DFT results

1. a Se vacancy with added O near the interface of amorphous HfO2 on monolayer WSe2, 1.6 Å into the monolayer WSe2 from interface 1: r2SCAN+rVV10 (remark: one site in one model; shallow levels aren't counted) most stable charge state from VBM to CBM of ML WSe2 0.00 e
2. two-Al-backed O dangling-bond trap near the amorphous Al2O3/single-layer WSe2 interface, 1.5 angstroms inside the Al2O3 (amorphous) from interface 1: HISS (remark: one site in one model; shallow levels aren't counted; a metastable neutral radical may be missing) most stable charge state from VBM to CBM of ML WSe2 -1 e